According to r²SCAN, VAlO3 (R32) (remark: doubtful: it includes the strain energy of another functional's geometry) has a formation enthalpy of -2.97 eV/atom.